First-principles data

formula & symmetry & method & remark & formation energy from the elements [eV per atom] \\
\hline
S$_5$Se$_3$Sn$_3$Ti & P3m1, No. 156 & PBE+D3(BJ) & - & -0.66 \\
BaPbTiSnO6 & P4/nmm & TPSS & doubtful: it includes the strain energy of another functional's geometry & -2.33 \\
MoNbSe$_8$W$_2$ & P-6m2, No. 187 & GGA-PBE & doubtful: it includes the strain energy of another functional's geometry & -0.63 \\
Cd$_2$MgS$_2$Se & Imm2, No. 44 & PET-OMat-S (machine-learned potential) & - & -0.87 \\
C$_2$Fe$_3$Ru$_3$Sc$_2$ & P-4m2, No. 115 & r²SCAN & doubtful & -0.17 \\
HfO$_6$Sr$_2$Ti & P4/mmm, No. 123 & r²SCAN & doubtful: it includes the strain energy of another functional's geometry & -3.58 \\
ordered GaAs$_{0.75}$Sb$_{0.25}$ & Pmm2, No. 25 & r²SCAN & - & -0.38 \\
GaAlSb2 & Cm & rSCAN & doubtful: it includes the strain energy of another functional's geometry & -0.24 \\
ordered SnS$_{1.5}$Se$_{0.5}$ & P3m1, No. 156 & PET-OMat-S+D3(BJ) (machine-learned potential) & - & -0.49 \\
BiRbS$_2$ & R-3m, No. 166 & PBE+D3(BJ) & doubtful: it includes the strain energy of another functional's geometry & -0.92 \\
ordered Ru$_2$Ge$_{0.5}$Si$_{0.5}$ & P-6m2, No. 187 & r²SCAN & doubtful: it includes the strain energy of another functional's geometry & -0.03 \\
CSiSnZr & P3m1, No. 156 & GGA-PBE & - & 0.46 \\
Cd2SeTe & R-3m & GGA-PBE & - & -0.37 \\
MgSe$_2$Te$_2$Zn$_3$ & P3m1, No. 156 & PET-OMat-S (machine-learned potential) & - & -0.67 \\
Pb$_2$S$_6$Ti & P-3m1, No. 164 & DFT-LDA & doubtful: it includes the strain energy of another functional's geometry & -0.48 \\
AsIn$_2$SbSc$_4$ & P4/mmm, No. 123 & GGA-PBEsol & - & -0.65 \\